First-principles data

DFT (r2SCAN) predicts that the (211) surface of TaAu2 (I4/mmm) has a surface energy of 1.35 J/m².
r2SCAN+rVV10 predicts that the (10-10) face of Bi<sub>3</sub>Sc<sub>5</sub> (No. 193) has a surface energy of 0.96 J/m².